TASK gives C interstitial defect in the vicinity of the nitrided SiO2/4H-SiC{0001} polar-face interface (5.5 Å into the amorphous SiO2 from interface 1, the Si face, (0001), of 4H-SiC against nitrided SiO2, bonded to 1 O + 1 Si at charge +2, bonded to 1 O + 2 Si at charge -1) (remark: one site in one model; shallow levels aren't counted; includes a wider rearrangement of the stack) a stable charge state in the p-type limit (EF at the top of the 4H-SiC valence band) of 2 e and an equilibrium defect charge with EF aligned to the bottom of the conduction band of 4H-SiC of 0.00 e.